Computed values

Within r2SCAN, tetragonal Pd₂Pt₅Cu (I4/mmm, #139) is found to have an electronic density of states at the Fermi level N(E_F) of 1.06 per eV per atom.